First-principles data

- orthorhombic Ba<sub>2</sub>MgBi<sub>2</sub> in Cmc2<sub>1</sub>, bismuth self-interstitial: r2SCAN+rVV10 with HSE06 band edges (remark: further charges may be stable) unpaired electrons (charge +2) 1, unpaired electrons (charge 0) 1, unpaired electrons (charge -1) 0.00
- alumotantite (aluminum tantalate), aluminum self-interstitial: r2SCAN with HSE06 band edges (remark: further charges may be stable) zero phonon line (hole capture at charge +2) 4.19 eV, relaxation energy (hole capture at charge +2) 0.95 eV, mean phonon energy (hole capture at charge +2) 88 meV, lower bound on the Huang Rhys factor (hole capture at charge +2) 10.8, classical barrier to nonradiative capture (hole capture at charge +2) 2.78 eV, emission peak if radiative (hole capture at charge +2) 3.25 eV
- tungstenite (tungsten disulfide) in P6<sub>3</sub>/mmc, substitutional fluorine on the sulfur site, optimal growth conditions for forming the defect: r2SCAN+rVV10 with HSE06 band edges formation energy with Fermi level at valence band top (charge +1) 1.16 eV, formation energy with Fermi level at valence band top (charge 0) 1.78 eV, formation energy with Fermi level at valence band top (charge -1) 3.21 eV
- orthorhombic CsTbZnSe<sub>3</sub> in Cmcm, electron trapped by its own lattice distortion: r2SCAN+rVV10 (remark: no self-trapped carrier was found) trapping energy 0.00 eV